First-principles data

Task: estimate the DFT-PBEsol result for Ni (Fm3̄m) ((001)[110] shear loading, all other σij = 0).
Answer: volume change (at 1.4% shear strain) 0.0 %, volume change (at 3.5% shear strain) 0.1 %, volume change (at 7% shear strain) 0.4 %, volume change (at 10.5% shear strain) 0.9 % and volume change (at 14% shear strain) 1.5 %

Task: estimate the DFT-r2SCAN result for CdTe (F4̄3m) (under equibiaxial tensile strain in the (110) plane, relaxed along the normal).
Answer: volume change (at 0.8% biaxial strain) 0.9 %, volume change (at 2% biaxial strain) 2.2 %, volume change (at 4% biaxial strain) 4.7 %, volume change (at 6% biaxial strain) 7.4 %, volume change (at 8% biaxial strain) 10.3 % and volume change (at 10% biaxial strain) 13.5 %